Computed values

r2SCAN meta-GGA predicts that a Ga atom (bonded to 4 O at 1.81 to 1.89 Å) (the 3rd highest in coupling of 4 such) in a-InGaZnO4 (low density, 4.75 g/cc) (defect-free quenched configuration #8) (remark: such values missed their lab check; a learned potential made the glass; the sign means little, as η is near 1) has a ⁷¹Ga quadrupolar coupling constant C_Q of 9.4 MHz and an asymmetry parameter of the nuclear quadrupole interaction of 0.96.